First-principles data

At the rev-vdW-DF2 level, the AlH(N(CH$_3$)$_2$)2 adsorbate on the Al/Sc-terminated Al$_3$Sc(111) slab (remark: this method missed its lab check on binding energies) shows a Gibbs free energy change on adsorption (harmonic) at 200 °C and 10 Pa of -0.69 eV, a Gibbs free energy change on adsorption (harmonic) at 300 °C and 10 Pa of -0.40 eV and a Gibbs free energy change on adsorption (harmonic) at 400 °C and 10 Pa of -0.12 eV.

According to transition-state theory on r2SCAN+rVV10, the reaction O-SiH3* + H2O2 → O-SiH2(OOH)* + H2 (co-reactant's ligand exchange; following O-H* + SiH3(NiPr2) → O-SiH3* + HNiPr2; the grafted Si is bonded to one O of the surface) on OH-terminated α-cristobalite SiO$_2$(101), 4.9 single SiOH/nm² (1.63 nm² surface cell) (remark: this method missed its lab check on barriers; a lower path may exist) has a log10 of the rate constant in s⁻¹ from the adsorbed state at 300 °C of 1.5 and a log10 of the rate constant in s⁻¹ from the adsorbed state at 400 °C of 2.9.

At the r2SCAN+rVV10 level, adsorbed Mn cluster of size n = 2 on W(110) (lowest-lying isomer found, unreacted with the support) (remark: this method missed its lab check) shows a cluster binding energy per atom vs. separated adatoms on the surface (positive = bound) of 0.08 eV, a dissociation energy for loss of one atom as an isolated adatom of 0.16 eV and a per-atom atomisation energy of the adsorbed cluster into gas-phase atoms, leaving the clean slab of 3.59 eV.

According to PBEsol (partly with r2SCAN force constants) + T-matrix and Boltzmann transport, Ca on Si's site in 4H-SiC (space group P63mc) (4H polytype, quasi-cubic (k) Si site, charge +1, 3 unpaired electrons, no free-carrier scattering, 1e20 defects/cm³, averaged over directions) (remark: the same calculation in r2SCAN missed its lab check on dopants that give free carriers; the defect's scattering is probably a little low; leaves out scattering by the defect's spin or reorientation; from a small supercell, whose images affect the defect strongly) has a phonon thermal conductivity at 200 K of 224 W m-1 K-1, a phonon thermal conductivity at 400 K of 113 W m-1 K-1 and a phonon thermal conductivity at 600 K of 80.0 W m-1 K-1.

According to DD-PBE0, interstitial O in amorphous Ga-Zn oxide (Ga:Zn = 1:5) (mean over sites, Fermi level at the conduction band minimum, against ½O2) (remark: a learned potential made the glass; not checked against measurements, and a related check on crystals missed) has a formation energy in charge state 0 of 0.78 eV and a formation energy in charge state -2 of -2.40 eV.

According to r2SCAN, H at a vacancy trap on the Ni sublattice of Ni$_2$Si (dinickel silicide) (space group Pnma) (lowest in energy of the symmetry-distinct Ni sites, H coordination: 2 Ni + 1 Si) (remark: rough, from a coarse k-mesh) has an Ω$_{rel}$ of -1.3 Å^3.

At the r2SCAN+rVV10//rev-vdW-DF2 level, the (110) surface of Mo3Al (space group Pm-3n) (outer planes as cut: Mo2/Mo2/Al2/Mo2 at depths of 0.0/0.9/1.8/2.6 Å) (remark: not checked against measurements) shows an E$_{surf}$ (at mid-range chemical potentials) of 3.97 J/m^2.

According to RPBE-D3//r2SCAN+rVV10, tBuOH adsorbed on bare anatase TiO2(101) (associative (non-dissociative) adsorption at 0.86 nm⁻²) has an energy of adsorption, negative when adsorption is favorable of -1.07 eV.

According to optB88-vdW//rev-vdW-DF2, the dissociation of Co(CO)(NO)* into Co(NO)* and CO* on the Co/Si-terminated CoSi(100) surface precovered with 15.4 Si atoms per nm² (surface cell area 1.17 nm²) (remark: the same calculation in rev-vdW-DF2 missed its lab check on clean surfaces' barriers; the surface itself rearranges) has a transition-state energy relative to the separately adsorbed products of 1.15 eV.

At the r2SCAN+rVV10 level, Ru_3 on clean AlN(10$\bar{1}$0) (lowest-energy flat-lying configuration) (remark: the flat form isn't level) shows a minimum Ru–Ru distance within the cluster of 2.30 Å, a min. distance to a surface nitrogen atom of 2.12 Å, a net atomic charge summed over the cluster, Bader method of -0.34 e, a cluster-projected net spin moment, Hirshfeld scheme of 5.9 μB and a cluster–support adhesion energy, E$_{adh}$ (gas-phase cluster fixed in the adsorbed geometry as reference, positive for binding) of 5.90 eV.

According to r2SCAN+rVV10, SiMe3Cl adsorbed on bare monoclinic HfO2(001) (associative (non-dissociative) adsorption at 0.95 nm⁻²) (remark: not checked against measurements; the surface is metastable, as it has a lower form; at best metastable, as a reacted form is lower in r2SCAN+rVV10; a bond of the surface opens) has an energy of adsorption, negative when adsorption is favorable of -1.39 eV.

At the optB88-vdW//rev-vdW-DF2 level, CH$_3$I adsorbed on the Al/Rh termination of RhAl(110) (remark: the same calculation in rev-vdW-DF2 missed its lab check on binding energies) shows a Gibbs free energy change on adsorption (harmonic) at 200 °C and 10 Pa of 0.22 eV, a Gibbs free energy change on adsorption (harmonic) at 300 °C and 10 Pa of 0.44 eV and a Gibbs free energy change on adsorption (harmonic) at 400 °C and 10 Pa of 0.66 eV.

According to PBEsol, antipolar orthorhombic (Pbca) Hf0.5Zr0.5O2 with Ce on 18.8% of the cation sites (stress-free, one quasi-random Hf13Zr13Ce6O64 cell) has a shortest edge length of the pseudo-cubic unit cell of 5.104 Å, an intermediate pseudocubic lattice parameter of 5.139 Å and a longest pseudocubic lattice parameter of 5.278 Å.

At the HSE06 level, wurtzite-structure AlN containing 37.5 at.% zinc and 12.5 at.% molybdenum relative to total cations (relaxed lattice parameters and positions (zero stress), one Al$_{24}$Zn$_{18}$Mo$_6$N$_{48}$ SQS, no configurational averaging) (remark: the gap is narrow, which makes responses unsure; only r2SCAN+rVV10 found the lowest electronic state; an electronic state is unsure) shows an ε$_⊥$^S (static, E ⊥ c) of 12.18 and a κ$_{33}$ (static, fixed strain) of 19.45.

According to CCSD(T)//PBE0-D3(BJ), the gas-phase reaction GaEt2 → GaEt + Et (remark: not checked against measurements) has a bond dissociation enthalpy at 298 K of 117.3 kJ/mol.

According to r2SCAN, B$_\text{i}$ diffusion in C (carbon) (space group Fd$\bar{3}$m) (path: the lowest for long-range travel, charge -1) (remark: a rival form or path lies close; it may have changed its form; this method missed its lab check) has a migration energy at -2% biaxial strain in the (001) plane for the most favorable orientation of 4.553 eV.

According to r2SCAN, a Ga atom (bonded to 5 O at 1.88 to 2.05 Å) in amorphous 4:2:3 indium-gallium-zinc oxide (defect-free, melt-quenched sample 5) (remark: such values missed their lab check; a learned potential made the glass) has a NQCC C_Q for Ga-71 of 9.6 MHz and an EFG asymmetry parameter η of 0.68.

According to LAK + Landauer transport, Al at the symmetric Σ9 (221)[1$\bar{1}$0] tilt GB in Rh (fcc) (sitting substitutionally on Rh positions, solute excess counted as 4.62 solute atoms per nm²) (remark: the same calculation in r2SCAN missed its lab check on pure metals' clean boundaries; may not be converged) has a change in specific resistance relative to the clean grain boundary of 0.269 fΩ m², a resistance-area product of 0.665 fΩ m², an electron reflection coefficient R (mean) of 60.2 % and a Landauer conductance per unit cross-sectional area of 0.9051 ×10¹⁵ S/m².

At the ωB97M-V//ωB97X-D3(BJ) level, gaseous ZrCl(OH)2 (name: chlorodihydroxozirconium) (remark: not checked against measurements) shows an ionisation energy (vertical) of 7.07 eV, an ionization energy (adiabatic) of 6.87 eV, an electron affinity at the fixed neutral geometry of 0.45 eV, an adiabatic electron affinity (AEA) of 0.59 eV and an anion vertical detachment energy of 1.08 eV.

According to HSE06+rVV10 on r2SCAN+rVV10 geometries, one Rh atom on free-standing monolayer h-BN with a four-atom hole (one N and its three neighbours) whose 6 rim atoms each carry one H (where it lands, in a periodic sheet of 74 atoms) has a highest occupied level relative to vacuum on the atom side of -4.93 eV and a lowest unoccupied level relative to vacuum on the atom side of -2.50 eV.

According to dielectric-dependent range-separated hybrid r2SCAN, Mo_S in freestanding 1L MoS$_2$ (2H phase, biaxial strain ε = −2%) (remark: such values missed their lab check) has a (+/0) donor level above the valence band of 0.97 eV, a (+/0) donor level below the conduction band of 2.04 eV, an absolute (+1/0) transition level (vacuum level = 0) of -5.61 eV, a (0/−) acceptor level above the valence band of 1.97 eV, a (0/−) acceptor level below the conduction band of 1.05 eV and an absolute (0/-1) transition level (vacuum level = 0) of -4.61 eV.

At the rev-vdW-DF2 level, gaseous Ti(C5Me5)(C5H7N2)Cl2 (C5H7N2 has SMILES Cc1cc(C)[n-]n1) (from the crystal with space group P-1, 2 formula units per primitive cell) shows a net dipole moment of 5.56 D, a mean Ti–Cl bond distance of 2.277 Å, a mean Ti–N bond distance of 2.042 Å and a mean Ti–C bond distance of 2.377 Å.

According to rev-vdW-DF2, the band of the O-H stretch of OH bonded to two Al (the lower in wavenumber of 2 such; one mode per cell) at the reacting site before the step O-H* + O-HfCl3* → (O)2HfCl2* + HCl (earlier: HfCl4 binds at O-H and loses Cl as HCl) on hydroxylated (0001) surface of α-Al$_2$O$_3$ at a bridging OH coverage of 15.3 nm⁻² (cell area 1.4 nm²) has an average interatomic distance in the bonds that stretch of 0.973 Å.

According to RPBE on r2SCAN geometries, substitutional Pt on the Cu site at the (111) extrinsic stacking fault in Cu (copper) (space group Fm$\bar{3}$m) (remark: not checked against measurements) has a ΔE$_{seg}$ (site adjacent to the fault plane, nearest position, negative = segregation favored) of 0.011 eV and a segregation energy at the lowest-energy site near the fault (negative = bound) of 0.003 eV.